Calculated properties

InSe monolayer supported on Ru(11-20) by r²SCAN+rVV10 (remark: the sheet didn't stay whole) => unrelaxed work of adhesion 4.05 J/m^2, out-of-plane spacing between the 2D layer and the electrode 1.62 Å, WF of the contact 4.47 eV, vacuum level shift on adding the 2D layer 0.588 eV
ZnS(110) (F-43m)/Mg2V2O7(001) (P-1) interface by r²SCAN+rVV10 with HSE06 band edges => valence band offset (ZnS relative to Mg2V2O7) 2.43 eV, conduction band offset (ZnS relative to Mg2V2O7) 1.61 eV
PdSe2 monolayer supported on Pb(100) by r²SCAN+rVV10 => unrelaxed work of adhesion 0.477 J/m^2, out-of-plane spacing between the 2D layer and the electrode 2.80 Å, WF of the contact 3.99 eV, vacuum level shift on adding the 2D layer 0.557 eV
PtAs2(100) (Pa-3) on a Cu2CdGeSe4(001) (I-42m) substrate by r²SCAN+rVV10 => work of separation 0.799 J/m^2, shortest film–substrate distance 2.55 Å, interfacial dipole 0.537 eV